Simulation summary

NbHfC2 (R-3m) was studied in r2SCAN, where its mean density of states in a window of roughly ±0.4 eV centred on EF equals 0.295 states/eV per atom.
Within PBEsol, CeBaNaAsO6 (F-43m) (-4.5% (001) biaxial strain) is found to have a softest optical mode frequency at q = 0 (negative if unstable) of -150.2 1/cm, a direction-averaged optical dielectric constant of 4.878, a directionally averaged long-wavelength refractive index of 2.209 and a signed birefringence (nε − nω) of -0.021.
Within PBEsol, Sn2Ni3Ag2 (Cm) (-3% (010) biaxial strain) is found to have a cell volume per atom of 15.8 A^3/atom.
ordered Sn0.5Ge0.5O2 (P2/c) ((001) biaxial strain, ε∥ = +2%, ε⊥ = 0) was studied in PBE, where its average nearest-neighbour interatomic distance equals 1.950 Å, its smallest first-neighbour distance of germanium equals 1.915 Å and its first-shell Ge bond distance (max.) equals 1.987 Å.